DFT results

At the HSE06 level, the (101) surface of α-cristobalite silica in P41212, tetragonal (8.2 Å film) shows a conduction band minimum below the vacuum level of 2.6 eV. In the lab, SiO2 (phase not stated) shows an electron affinity of 0.9 eV.

At the r2SCAN+D3(BJ) level, a 2D sheet of Mo2SSe3 in Pmc21, orthorhombic (2 layers) (remark: doubtful) shows a conduction band minimum below the vacuum level of 4.5 eV.

According to r2SCAN, the (10-10) surface of RbTlI2 in R-3m, rhombohedral (7.2 Å film) has a conduction band minimum below the vacuum level of 1.7 eV.

At the r2SCAN level, the (10-10) surface of Zn6S5Se in P31m, trigonal (5.7 Å film) shows a conduction band minimum below the vacuum level of 3.2 eV.

At the HSE06 level, the (100) surface of Cs2CuBrCl6 in I4/mmm, tetragonal (15.0 Å film) shows a conduction band minimum below the vacuum level of 5.9 eV.

At the SOGGA level, the (010) surface of BiGaSe3 in P21/m (11.7 Å film) shows a conduction band minimum below the vacuum level of 4.1 eV.

At the HSEsol level, Ti substituting for Sn in a sheet of HfZrSnS6 (1 in 4) shows a conduction band minimum below the vacuum level of 5.6 eV.

According to vdW-DF-cx, a 2D sheet of SnPt2Se6 has a conduction band minimum below the vacuum level of 4.3 eV.

According to HSE03, the (110) surface of Ca3SnSe4 in P4/mmm, tetragonal (14.7 Å film) has a conduction band minimum below the vacuum level of 3.0 eV.

According to r2SCAN, the (11-20) surface of Cd5SSe3Te in R3m, rhombohedral (4.3 Å film) has a conduction band minimum below the vacuum level of 3.6 eV.

According to r2SCAN+rVV10, Si substituting for C in a sheet of CoC4N2H4Cl2 (1 in 8) (remark: doubtful) has a conduction band minimum below the vacuum level of 4.3 eV.

At the PBEsol level, the S_Br defect in a sheet of RhTeBr (1 in 12) shows a conduction band minimum below the vacuum level of 4.9 eV.

At the MS0 level, a sheet of YHBrI in P-3m1 (3 layers) (remark: doubtful) shows a conduction band minimum below the vacuum level of 2.5 eV.

According to HSE06, the (100) surface of AgZn2GaS4 in I-42m, tetragonal (11.0 Å film) has a conduction band minimum below the vacuum level of 4.4 eV.

According to HSE12s, the neutral Vac_Br defect in a sheet of YFBr2 (36-atom cell) (remark: doubtful) has a conduction band minimum below the vacuum level of 3.3 eV.

According to HLE17, a sheet of RhPCl2 in P3m1 (1 layer) (remark: doubtful) has a conduction band minimum below the vacuum level of 6.8 eV.

At the HSE06 level, the (100) surface of NaLiTe in P4/nmm, tetragonal (6.7 Å film) shows a conduction band minimum below the vacuum level of 2.7 eV.

According to PBEsol, the (100) surface of Cs2PtH4 in P42/mnm, tetragonal (15.2 Å film) has a conduction band minimum below the vacuum level of 1.3 eV.

According to r2SCAN+D3(BJ)-ATM, the (001) surface of Lu2ZrO5 in Cmcm, orthorhombic (10.7 Å film) has a conduction band minimum below the vacuum level of 1.1 eV.

At the HSE06 level, the (100) surface of PbSn4Se5 in C2/m (6.1 Å film) (remark: doubtful: the cells may differ in a second way, such as a distortion that only some of them made, so their differences needn't come from the stated change) shows a conduction band minimum below the vacuum level of 4.0 eV.

At the PBEsol+D3 level, the (11-20) surface of In3Al2PSb4 in R3m, rhombohedral (8.8 Å film) shows a conduction band minimum below the vacuum level of 3.8 eV.

At the r2SCAN level, the (110) surface of TiMnPtAl in F-43m, cubic (8.5 Å film) shows a conduction band minimum below the vacuum level of 4.5 eV.

According to SOGGA, the (010) surface of RbNa2H3 in Immm, orthorhombic (9.5 Å film) has a conduction band minimum below the vacuum level of 0.9 eV.

At the r2SCAN+D3(BJ) level, a 2D sheet of Sb6S2Se2Te5 in C2/m, monoclinic (2 layers) shows a conduction band minimum below the vacuum level of 4.4 eV.

At the LDA level, the (110) surface of pyrite-type PbO2 in Pa-3 (5.7 Å film) shows a conduction band minimum below the vacuum level of 6.8 eV.

At the PBEsol level, the (11-20) surface of KBaSb in P63/mmc (11.9 Å film) shows a conduction band minimum below the vacuum level of 2.4 eV.

According to vdW-DF-cx, the (11-20) surface of AlBN2 in R3m (7.1 Å film) has a conduction band minimum below the vacuum level of 2.9 eV.

According to r2SCAN, the (11-20) surface of KAuCl2 in P63/mmc, hexagonal (7.4 Å film) has a conduction band minimum below the vacuum level of 2.0 eV.

At the PBEsol level, the (010) surface of Ge2Si5C in Cm, monoclinic (9.2 Å film) shows a conduction band minimum below the vacuum level of 4.6 eV.

At the PBEsol level, the (110) surface of In2GaAs3 in C2221, orthorhombic (5.7 Å film) shows a conduction band minimum below the vacuum level of 3.9 eV.

According to r2SCAN+SOC, the (010) surface of NaO2Br in P21/c, monoclinic (17.0 Å film) has a conduction band minimum below the vacuum level of 2.2 eV.

At the rVV10 level, a sheet of CaBiBS4 in C2/m (1 layer) shows a conduction band minimum below the vacuum level of 4.1 eV.